Computed values

DFT-r2SCAN run on Zn3BeO4 (space group I-42m, tetragonal), at 600 K finished: lattice thermal conductivity κ_L in the a direction = 10 W/(m·K), lattice thermal conductivity along the b axis = 10 W/(m·K), phonon thermal conductivity parallel to c = 8.9 W/(m·K)
DFT-r2SCAN run on BeSiAsP (space group I212121), at 300 K finished: lattice contribution to the thermal conductivity = 100 W/(m·K), κ_L (isotopically pure) = 100 W/(m·K), phonon thermal conductivity κ_ph in grains of size 100 nm = 22 W/(m·K), thermal diffusivity due to phonons = 55 mm²/s, C_V per unit volume = 1.83 MJ/(m³ K), heat-capacity-weighted relative anharmonic linewidth (% of phonon frequency) = 0.27